- a-InGaZnO4 cooled at a rate of 270 × 10¹² K/s, Zn atom (bonded to 4 O at 1.92 to 2.02 Å) (the lower in coupling of 2 such), quenched structure 1, no defects: r²SCAN (remark: such values missed their lab check; a learned potential made the glass) quadrupole coupling C_Q of ⁶⁷Zn -20.7 MHz, field-gradient asymmetry η 0.69